Simulation summary

* 4H-SiC/a-Zr0.9Ba0.1O1.9 interface: r2SCAN with hybrid band edges (remark: a learned potential made the glass; this method failed a lab check: barrier for electrons) CBO (Zr0.9Ba0.1O1.9 relative to 4H-SiC) 0.45 eV
* TiSi(001)/monoclinic Ga2O3(100) interface: r2SCAN+rVV10 minimum distance across the interface d_min 1.87 Å, potential step due to the interface dipole -0.06 eV
* ZnSnAs2(110)/cubic CuI(110): r2SCAN+rVV10 with dielectric-dependent hybrid r2SCAN band edges (remark: not checked against measurements) VBO (ZnSnAs2 relative to CuI) 0.50 eV, CBO (ZnSnAs2 relative to CuI) -1.81 eV
* Si(111)/PtBi interface: r2SCAN with HSE06 band edges (remark: this method failed its lab check) n-SBH 0.61 eV, p-SBH 0.50 eV
* SnS(100)/Gd2O3(110) interface: r2SCAN+rVV10 work of separation W_sep 0.69 J m-2, minimum distance across the interface d_min 2.12 Å, potential step due to the interface dipole 1.23 eV
* Al3Sc(111) coating on V2O5(001): r2SCAN+rVV10 (remark: the interface didn't stay intact) interfacial separation 0.12 Å
* LaB6(111)/InSe(0001) [P-6m2] interface: r2SCAN+rVV10 (remark: this method failed a lab check: work of separation) work of separation W_sep 0.37 J m-2
* InGaP2(001)/ScPd2Ga interface: r2SCAN with HSE06 band edges (remark: this method failed its lab check) n-SBH 0.75 eV, p-SBH 0.98 eV